Computed values

At the PBEsol on r2SCAN+rVV10 geometries level, a free-standing (100) film of 8 cation layers cut from tetragonal (P42/nmc) Hf0.5Zr0.5O2 (indexed on a 3.6 × 3.6 × 5.2 Å cell, Hf and Zr in alternate planes, with 2 H2O taken up on each face per 37 Å² cell) (remark: the same calculation in r2SCAN+rVV10 missed its lab check; rough, as the bare film leaves this phase) shows an E_ads per H2O on the clean slab (negative if exothermic) of -1.300 eV. At the PBEsol on r2SCAN+rVV10 geometries level, a free-standing (100) film of 8 cation layers cut from tetragonal (P42/nmc) HfO2 (indexed on a 3.6 × 3.6 × 5.2 Å cell, with 1 × (3 O replaced by 2 N) on each face per 37 Å² cell) (remark: not checked against measurements; it may have no barrier to the lower form; rough, as the bare film leaves this phase; only metastable) shows a reaction energy per 3 O replaced by 2 N in the bare film, consuming NH3 and releasing H2O (negative if favorable) of 4.637 eV. According to r2SCAN+rVV10, an unsupported 2-cation-layer (100) slab cleaved from ferroelectric o-ZrO2 (Pca21) (polar axis along c, 2 H2O adsorbed on each surface per 26 Å² cell) (remark: this method missed its lab check; rough, as the bare film leaves this phase) has an E_ads per H2O on the clean slab (negative if exothermic) of -1.331 eV.